Calculated properties

[PET-OMat, harmonic (on a structure that the potential relaxed and DFT didn't)] K2NbClF6 [Fmm2, No. 42]: frequency of the softest zone-centre optic mode with a machine-learning interatomic potential (negative when imaginary) = 41 cm^-1, ω_max(Γ) (MLIP, no LO-TO splitting) = 584 cm^-1, lowest vibrational wavenumber among modes that double the unit cell (machine-learned force field, negative when imaginary) = 29 cm^-1, imaginary soft-mode frequency from an ML potential (most negative value, 0 if none) = 0 cm^-1, maximum phonon frequency (machine-learning potential) = 602 cm^-1, ⟨ωph⟩ (ML potential) = 233 cm^-1
[PET-MAD, harmonic (on a structure that the potential relaxed and DFT didn't)] LiCu2TaSe4 [I-42m, No. 121], element: Li: frequency of the softest zone-centre optic mode with a machine-learning interatomic potential (negative when imaginary) = 75 cm^-1, ω_max(Γ) (MLIP, no LO-TO splitting) = 352 cm^-1, lowest vibrational wavenumber among modes that double the unit cell (machine-learned force field, negative when imaginary) = 15 cm^-1, imaginary soft-mode frequency from an ML potential (most negative value, 0 if none) = 0 cm^-1, maximum phonon frequency (machine-learning potential) = 361 cm^-1, ⟨ωph⟩ (ML potential) = 166 cm^-1
[a learned potential, harmonic, on a structure that the potential relaxed and DFT didn't] ScCrF5 [C2/c, No. 15]: frequency of the softest zone-centre optic mode with a machine-learning interatomic potential (negative when imaginary) = 35 cm^-1, ω_max(Γ) (MLIP, no LO-TO splitting) = 632 cm^-1, lowest vibrational wavenumber among modes that double the unit cell (machine-learned force field, negative when imaginary) = -44 cm^-1, imaginary soft-mode frequency from an ML potential (most negative value, 0 if none) = -44 cm^-1, maximum phonon frequency (machine-learning potential) = 684 cm^-1
[a learned potential, harmonic, on a structure that the potential relaxed and DFT didn't] BaMg2P2 [I4/mmm, No. 139], element: Ba: frequency of the softest zone-centre optic mode with a machine-learning interatomic potential (negative when imaginary) = 67 cm^-1, ω_max(Γ) (MLIP, no LO-TO splitting) = 357 cm^-1, lowest vibrational wavenumber among modes that double the unit cell (machine-learned force field, negative when imaginary) = 37 cm^-1, imaginary soft-mode frequency from an ML potential (most negative value, 0 if none) = 0 cm^-1, maximum phonon frequency (machine-learning potential) = 396 cm^-1, ⟨ωph⟩ (ML potential) = 213 cm^-1
[PET-OMat, harmonic, on a structure that the potential relaxed and DFT didn't] PaUO4Cl2 [Cm, No. 8]: frequency of the softest zone-centre optic mode with a machine-learning interatomic potential (negative when imaginary) = 38 cm^-1, ω_max(Γ) (MLIP, no LO-TO splitting) = 568 cm^-1, lowest vibrational wavenumber among modes that double the unit cell (machine-learned force field, negative when imaginary) = 4 cm^-1, imaginary soft-mode frequency from an ML potential (most negative value, 0 if none) = 0 cm^-1, maximum phonon frequency (machine-learning potential) = 785 cm^-1, ⟨ωph⟩ (ML potential) = 235 cm^-1
[a learned potential, harmonic, on a structure that the potential relaxed and DFT didn't] Na3GdO3 [Pmmm, No. 47]: frequency of the softest zone-centre optic mode with a machine-learning interatomic potential (negative when imaginary) = 118 cm^-1, ω_max(Γ) (MLIP, no LO-TO splitting) = 460 cm^-1, lowest vibrational wavenumber among modes that double the unit cell (machine-learned force field, negative when imaginary) = 15 cm^-1, imaginary soft-mode frequency from an ML potential (most negative value, 0 if none) = 0 cm^-1, maximum phonon frequency (machine-learning potential) = 556 cm^-1, ⟨ωph⟩ (ML potential) = 261 cm^-1
[a learned potential, harmonic, on a structure that the potential relaxed and DFT didn't] TlSrI3 [R3c, No. 161]: frequency of the softest zone-centre optic mode with a machine-learning interatomic potential (negative when imaginary) = 23 cm^-1, ω_max(Γ) (MLIP, no LO-TO splitting) = 133 cm^-1, lowest vibrational wavenumber among modes that double the unit cell (machine-learned force field, negative when imaginary) = 11 cm^-1, imaginary soft-mode frequency from an ML potential (most negative value, 0 if none) = 0 cm^-1, maximum phonon frequency (machine-learning potential) = 154 cm^-1, ⟨ωph⟩ (ML potential) = 66 cm^-1
[PET-MAD, harmonic, on a structure that the potential relaxed and DFT didn't] Rh3Zn5 [Pnma, No. 62]: frequency of the softest zone-centre optic mode with a machine-learning interatomic potential (negative when imaginary) = 41 cm^-1, ω_max(Γ) (MLIP, no LO-TO splitting) = 259 cm^-1, lowest vibrational wavenumber among modes that double the unit cell (machine-learned force field, negative when imaginary) = 22 cm^-1, imaginary soft-mode frequency from an ML potential (most negative value, 0 if none) = 0 cm^-1, maximum phonon frequency (machine-learning potential) = 259 cm^-1, ⟨ωph⟩ (ML potential) = 159 cm^-1
[a learned potential, harmonic, on a structure that the potential relaxed and DFT didn't] Li4PbO4 [P-43m]: frequency of the softest zone-centre optic mode with a machine-learning interatomic potential (negative when imaginary) = 193 cm^-1, ω_max(Γ) (MLIP, no LO-TO splitting) = 682 cm^-1, lowest vibrational wavenumber among modes that double the unit cell (machine-learned force field, negative when imaginary) = 64 cm^-1, imaginary soft-mode frequency from an ML potential (most negative value, 0 if none) = 0 cm^-1, maximum phonon frequency (machine-learning potential) = 742 cm^-1, ⟨ωph⟩ (ML potential) = 407 cm^-1
[PET-OMat, harmonic (on a structure that the potential relaxed and DFT didn't)] MnB2O4 [I-4, No. 82]: frequency of the softest zone-centre optic mode with a machine-learning interatomic potential (negative when imaginary) = 171 cm^-1, ω_max(Γ) (MLIP, no LO-TO splitting) = 958 cm^-1, lowest vibrational wavenumber among modes that double the unit cell (machine-learned force field, negative when imaginary) = 68 cm^-1, imaginary soft-mode frequency from an ML potential (most negative value, 0 if none) = 0 cm^-1, maximum phonon frequency (machine-learning potential) = 1133 cm^-1, ⟨ωph⟩ (ML potential) = 570 cm^-1
[a learned potential, harmonic, on a structure that the potential relaxed and DFT didn't] KTl5S3 [P31m, No. 157]: frequency of the softest zone-centre optic mode with a machine-learning interatomic potential (negative when imaginary) = -23 cm^-1, ω_max(Γ) (MLIP, no LO-TO splitting) = 204 cm^-1, lowest vibrational wavenumber among modes that double the unit cell (machine-learned force field, negative when imaginary) = 9 cm^-1, imaginary soft-mode frequency from an ML potential (most negative value, 0 if none) = -23 cm^-1, maximum phonon frequency (machine-learning potential) = 246 cm^-1
[PET-OMat, harmonic (on a structure that the potential relaxed and DFT didn't)] ZrCl3 (zirconium(III) chloride) [Pnma, No. 62]: frequency of the softest zone-centre optic mode with a machine-learning interatomic potential (negative when imaginary) = 8 cm^-1, ω_max(Γ) (MLIP, no LO-TO splitting) = 335 cm^-1, lowest vibrational wavenumber among modes that double the unit cell (machine-learned force field, negative when imaginary) = 5 cm^-1, imaginary soft-mode frequency from an ML potential (most negative value, 0 if none) = 0 cm^-1, maximum phonon frequency (machine-learning potential) = 335 cm^-1, ⟨ωph⟩ (ML potential) = 158 cm^-1
[PET-MAD, harmonic (on a structure that the potential relaxed and DFT didn't)] RbLi2Br3 [Cmc21, No. 36]: frequency of the softest zone-centre optic mode with a machine-learning interatomic potential (negative when imaginary) = 16 cm^-1, ω_max(Γ) (MLIP, no LO-TO splitting) = 353 cm^-1, lowest vibrational wavenumber among modes that double the unit cell (machine-learned force field, negative when imaginary) = -24 cm^-1, imaginary soft-mode frequency from an ML potential (most negative value, 0 if none) = -24 cm^-1, maximum phonon frequency (machine-learning potential) = 361 cm^-1
[PET-MAD, harmonic, on a structure that the potential relaxed and DFT didn't] MgAl2S4 (magnesium thioaluminate) [Pc, No. 7]: frequency of the softest zone-centre optic mode with a machine-learning interatomic potential (negative when imaginary) = 91 cm^-1, ω_max(Γ) (MLIP, no LO-TO splitting) = 474 cm^-1, lowest vibrational wavenumber among modes that double the unit cell (machine-learned force field, negative when imaginary) = 59 cm^-1, imaginary soft-mode frequency from an ML potential (most negative value, 0 if none) = 0 cm^-1, maximum phonon frequency (machine-learning potential) = 503 cm^-1, ⟨ωph⟩ (ML potential) = 275 cm^-1
[a learned potential, harmonic, on a structure that the potential relaxed and DFT didn't] Rb2K2O3 [Cmmm, No. 65]: frequency of the softest zone-centre optic mode with a machine-learning interatomic potential (negative when imaginary) = -21 cm^-1, ω_max(Γ) (MLIP, no LO-TO splitting) = 810 cm^-1, lowest vibrational wavenumber among modes that double the unit cell (machine-learned force field, negative when imaginary) = -13 cm^-1, imaginary soft-mode frequency from an ML potential (most negative value, 0 if none) = -21 cm^-1, maximum phonon frequency (machine-learning potential) = 811 cm^-1
[PET-MAD, harmonic (on a structure that the potential relaxed and DFT didn't)] Li2PdCuH6 [Fm-3m, No. 225]: frequency of the softest zone-centre optic mode with a machine-learning interatomic potential (negative when imaginary) = 110 cm^-1, ω_max(Γ) (MLIP, no LO-TO splitting) = 1682 cm^-1, lowest vibrational wavenumber among modes that double the unit cell (machine-learned force field, negative when imaginary) = 84 cm^-1, imaginary soft-mode frequency from an ML potential (most negative value, 0 if none) = 0 cm^-1, maximum phonon frequency (machine-learning potential) = 1729 cm^-1, ⟨ωph⟩ (ML potential) = 626 cm^-1